First-principles data

With r2SCAN, we obtain for an O vacancy (charge +1; the missing O was bonded to 1 In, 1 Ga and 2 Zn; nearest metals Zn at 1.8 Å, Ga at 1.9 Å, In at 2.2 Å, Zn at 2.4 Å and In at 3.4 Å) in amorphous mixed oxide of indium, gallium and zinc in the atomic proportions 1:1:2 (remark: not checked against measurements; a learned potential made the glass; it may ionize in a larger cell; this form is never the stable one in HSE06) a standard deviation of the whole ESR pattern from In, Ga and H hyperfine splittings of 43.5 mT, a standard deviation of the whole ESR pattern from In, Ga and H hyperfine splittings (without the nucleus that adds most) of 22.0 mT and a participation ratio of the spin (as a share of a cell of about 160 atoms) of 0.069. With r2SCAN, we obtain for interstitial H (charge 0; as H on metal; nearest metals Zn at 1.7 Å, Ga at 2.1 Å, Ga at 2.6 Å, In at 2.9 Å and In at 3.3 Å) in a-InGaZnO₄ obtained at a quenching rate of 3 K ps⁻¹ (remark: not checked against measurements; a learned potential made the glass; the structure isn't a minimum in HSE06; this form is never the stable one in HSE06) a standard deviation of the whole ESR pattern from In, Ga and H hyperfine splittings of 16.0 mT, a standard deviation of the whole ESR pattern from In, Ga and H hyperfine splittings (without the nucleus that adds most) of 6.9 mT and a participation ratio of the spin (as a share of a cell of about 170 atoms) of 0.043. Calculations on an O vacancy (charge +1; the missing O was bonded to 3 Ga; nearest metals Ga at 1.8 Å, Ga at 2.0 Å, Ga at 2.1 Å, Zn at 3.3 Å and Zn at 3.6 Å) in a-Ga-Zn-O (cation ratio Ga:Zn = 1:1) with r2SCAN (remark: not checked against measurements; a learned potential made the glass; this form is never the stable one in HSE06) yield a standard deviation of the whole ESR pattern from In, Ga and H hyperfine splittings of 84.1 mT, a standard deviation of the whole ESR pattern from In, Ga and H hyperfine splittings (without the nucleus that adds most) of 9.5 mT and a participation ratio of the spin (as a share of a cell of about 160 atoms) of 0.039. Calculations on an O vacancy (charge +1; the missing O was bonded to 1 In, 1 Ga and 2 Zn; nearest metals Ga at 1.8 Å, Zn at 2.2 Å, Zn at 2.3 Å, In at 2.5 Å and Zn at 3.5 Å) in amorphous mixed oxide of indium, gallium and zinc in the atomic proportions 2:1:3 with LAK on r²SCAN geometries (remark: not checked against measurements; a learned potential made the glass; this form is never the stable one in HSE06) yield a standard deviation of the whole ESR pattern from In, Ga and H hyperfine splittings of 59.5 mT, a standard deviation of the whole ESR pattern from In, Ga and H hyperfine splittings (without the nucleus that adds most) of 7.2 mT and a participation ratio of the spin (as a share of a cell of about 160 atoms) of 0.053. With LAK on r²SCAN geometries, we obtain for an O vacancy (charge +1; the missing O was bonded to 2 Ga and 1 Zn; nearest metals Ga at 1.7 Å, Zn at 1.9 Å, Zn at 2.5 Å, Ga at 3.2 Å and Zn at 3.6 Å) in amorphous Ga-Zn oxide (Ga:Zn = 1:2) (remark: not checked against measurements; a learned potential made the glass; this form is never the stable one in HSE06) a standard deviation of the whole ESR pattern from In, Ga and H hyperfine splittings of 56.3 mT, a standard deviation of the whole ESR pattern from In, Ga and H hyperfine splittings (without the nucleus that adds most) of 1.5 mT and a participation ratio of the spin (as a share of a cell of about 160 atoms) of 0.054. With HSE06 on r²SCAN geometries, we obtain for interstitial H (charge 0; as H on metal; nearest metals Zn at 1.8 Å, Zn at 2.4 Å, Ga at 2.7 Å, Ga at 2.8 Å and In at 3.3 Å) in amorphous In-Ga-Zn oxide (In:Ga:Zn = 1:3:6) (remark: not checked against measurements; a learned potential made the glass; the structure isn't a minimum in HSE06; this form is never the stable one in HSE06) a standard deviation of the whole ESR pattern from In, Ga and H hyperfine splittings of 19.6 mT, a standard deviation of the whole ESR pattern from In, Ga and H hyperfine splittings (without the nucleus that adds most) of 1.5 mT and a participation ratio of the spin (as a share of a cell of about 150 atoms) of 0.027. With HSE06 on r²SCAN geometries, we obtain for an O vacancy (charge +1; the missing O was bonded to 4 In; nearest metals In at 2.0 Å, In at 2.3 Å, In at 2.6 Å, In at 3.4 Å and In at 3.9 Å) in a-In-Ga-O (cation ratio In:Ga = 3:1) (remark: not checked against measurements; a learned potential made the glass; it may ionize in a larger cell; this form is never the stable one in HSE06) a standard deviation of the whole ESR pattern from In, Ga and H hyperfine splittings of 232.4 mT, a standard deviation of the whole ESR pattern from In, Ga and H hyperfine splittings (without the nucleus that adds most) of 67.7 mT and a participation ratio of the spin (as a share of a cell of about 180 atoms) of 0.050. With r2SCAN, we obtain for an O vacancy (charge +1; the missing O was bonded to 1 In, 2 Ga and 1 Zn; nearest metals Ga at 1.9 Å, Zn at 2.0 Å, In at 2.3 Å, Ga at 2.5 Å and Ga at 3.1 Å) in amorphous mixed oxide of indium, gallium and zinc in the atomic proportions 1:2:1 (remark: not checked against measurements; a learned potential made the glass; this form is never the stable one in HSE06) a standard deviation of the whole ESR pattern from In, Ga and H hyperfine splittings of 59.4 mT, a standard deviation of the whole ESR pattern from In, Ga and H hyperfine splittings (without the nucleus that adds most) of 34.1 mT and a participation ratio of the spin (as a share of a cell of about 170 atoms) of 0.067. Calculations on an O vacancy (charge +1) in a-Ga-Zn-O (cation ratio Ga:Zn = 2:1) with HSE06 on r²SCAN geometries (remark: not checked against measurements; a learned potential made the glass; such forms are almost never the stable ones; some sites may ionize in a larger cell) yield a standard deviation of the whole ESR pattern from In, Ga and H hyperfine splittings (mean over 24 sites) of 82.8 mT, a standard deviation of the whole ESR pattern from In, Ga and H hyperfine splittings (lowest of 24 sites) of 28.6 mT, a standard deviation of the whole ESR pattern from In, Ga and H hyperfine splittings (highest of 24 sites) of 137.9 mT and a scatter (1σ) of the standard deviation of the whole ESR pattern from In, Ga and H hyperfine splittings (over 24 sites) of 29.5 mT. Calculations on an O vacancy (charge +1; the missing O was bonded to 4 In; nearest metals In at 1.9 Å, In at 2.1 Å, In at 2.1 Å, In at 2.5 Å and Zn at 3.2 Å) in amorphous In-Ga-Zn oxide (In:Ga:Zn = 5:1:3) with r2SCAN (remark: not checked against measurements; a learned potential made the glass; the structure isn't a minimum in HSE06; it may ionize in a larger cell; this form is never the stable one in HSE06) yield a standard deviation of the whole ESR pattern from In, Ga and H hyperfine splittings of 141.8 mT, a standard deviation of the whole ESR pattern from In, Ga and H hyperfine splittings (without the nucleus that adds most) of 103.8 mT and a participation ratio of the spin (as a share of a cell of about 170 atoms) of 0.121. Calculations on an O vacancy holding one H (charge 0; with one electron trapped on metals) in a-In-Zn-O (cation ratio In:Zn = 2:1) with HSE06 on r²SCAN geometries (remark: not checked against measurements; a learned potential made the glass; such forms are almost never the stable ones; most sites may ionize in a larger cell; some sites aren't minima in HSE06) yield a standard deviation of the whole ESR pattern from In, Ga and H hyperfine splittings (mean over 4 sites) of 346.4 mT, a standard deviation of the whole ESR pattern from In, Ga and H hyperfine splittings (lowest of 4 sites) of 265.5 mT, a standard deviation of the whole ESR pattern from In, Ga and H hyperfine splittings (highest of 4 sites) of 482.5 mT and a scatter (1σ) of the standard deviation of the whole ESR pattern from In, Ga and H hyperfine splittings (over 4 sites) of 99.7 mT. Calculations on an O vacancy (charge +1; the missing O was bonded to 4 Ga; nearest metals Ga at 1.7 Å, Ga at 2.1 Å, Ga at 2.2 Å, Ga at 2.3 Å and Ga at 3.3 Å) in amorphous Ga2O3 with r2SCAN (remark: not checked against measurements; a learned potential made the glass; this form is never the stable one in HSE06) yield a standard deviation of the whole ESR pattern from In, Ga and H hyperfine splittings of 109.5 mT, a standard deviation of the whole ESR pattern from In, Ga and H hyperfine splittings (without the nucleus that adds most) of 8.7 mT and a participation ratio of the spin (as a share of a cell of about 180 atoms) of 0.031. With r2SCAN, we obtain for an O vacancy holding one H (charge 0; as H on metal; the missing O was bonded to 3 Ga; nearest metals Ga at 1.7 Å, Ga at 1.8 Å, Ga at 2.2 Å, Ga at 3.4 Å and Ga at 3.5 Å) in amorphous In-Ga oxide (In:Ga = 1:5) (remark: not checked against measurements; a learned potential made the glass; it may ionize in a larger cell; this form is never the stable one in HSE06) a standard deviation of the whole ESR pattern from In, Ga and H hyperfine splittings of 349.1 mT, a standard deviation of the whole ESR pattern from In, Ga and H hyperfine splittings (without the nucleus that adds most) of 38.1 mT and a participation ratio of the spin (as a share of a cell of about 180 atoms) of 0.048. With LAK on r²SCAN geometries, we obtain for an O vacancy (charge +1; the missing O was bonded to 2 In and 1 Zn; nearest metals In at 2.0 Å, Zn at 2.1 Å, In at 2.2 Å, In at 3.1 Å and In at 3.3 Å) in amorphous In-Zn oxide (In:Zn = 1:1) (remark: not checked against measurements; a learned potential made the glass; it may ionize in a larger cell; this form is never the stable one in HSE06) a standard deviation of the whole ESR pattern from In, Ga and H hyperfine splittings of 343.5 mT, a standard deviation of the whole ESR pattern from In, Ga and H hyperfine splittings (without the nucleus that adds most) of 17.1 mT and a participation ratio of the spin (as a share of a cell of about 160 atoms) of 0.046. With LAK on r²SCAN geometries, we obtain for an O vacancy (charge +1; the missing O was bonded to 1 In and 3 Ga; nearest metals Ga at 2.1 Å, In at 2.1 Å, Ga at 2.2 Å, Ga at 2.4 Å and Ga at 3.2 Å) in a-In-Ga-O (cation ratio In:Ga = 1:2) (remark: not checked against measurements; a learned potential made the glass; it may ionize in a larger cell; this form is never the stable one in HSE06) a standard deviation of the whole ESR pattern from In, Ga and H hyperfine splittings of 434.5 mT, a standard deviation of the whole ESR pattern from In, Ga and H hyperfine splittings (without the nucleus that adds most) of 15.2 mT and a participation ratio of the spin (as a share of a cell of about 180 atoms) of 0.035. With r2SCAN, we obtain for an O vacancy (charge +1; the missing O was bonded to 2 In and 2 Zn; nearest metals Zn at 1.8 Å, Zn at 2.3 Å, In at 2.4 Å, In at 2.6 Å and Zn at 2.8 Å) in a-In-Zn-O (cation ratio In:Zn = 1:3) (remark: not checked against measurements; a learned potential made the glass; it may ionize in a larger cell; this form is never the stable one in HSE06) a standard deviation of the whole ESR pattern from In, Ga and H hyperfine splittings of 38.8 mT, a standard deviation of the whole ESR pattern from In, Ga and H hyperfine splittings (without the nucleus that adds most) of 32.9 mT and a participation ratio of the spin (as a share of a cell of about 150 atoms) of 0.107.